Crystal  Symmetry  Case  Method  Result
CoGa2F9  C2/m  (110) surface, ending in half a plane of F over GaF, from the bulk band edges  r2SCAN+U  CBM depth below vacuum 8.61 eV
zinc-blende SiC  -  Al–vacancy complex (Al_Si–v_C)  DFT-HSE06  pair binding energy (Al_Si⁻¹ + v_C⁺² -> (Al_Si-v_C)⁺¹, positive means attraction) 1.61 eV; pair binding energy (Al_Si⁻¹ + v_C⁺¹ -> (Al_Si-v_C)⁰, positive means attraction) 1.27 eV
Ni₃VTe₂Se₂  Cmm2  (110) slab, terminated by half a layer of Ni over Te  DFT-r2SCAN  E_surf 0.20 J m⁻²
CaAg₄Sb₂  R3̄m  (0001) slab, terminated by Ag over Ag and Sb  DFT-r2SCAN  E_surf 0.65 J m⁻²
niocalite Ca₇NbSi₄O₁₇F  -  (111̄) slab, terminated by half a layer of O over Ca, from the bulk band edges  DFT-r2SCAN  CBM depth below vacuum 1.89 eV
SmCu4Ag  F-43m  (100) surface, ending in half a plane of Cu over Sm  DFT-r2SCAN  vacuum work function 3.47 eV
2H-AlN  -  O–O complex (O_N–O_N)  DFT-HSE06  magnetic moment (q = +2) 0 μ_B; magnetic moment (q = 0) 0 μ_B; magnetic moment (q = -2) 0 μ_B
YGa₆  P4/nbm  (100) slab, terminated by half a layer of YGa₂ over 2 Ga  DFT-r2SCAN  E_surf 0.80 J m⁻²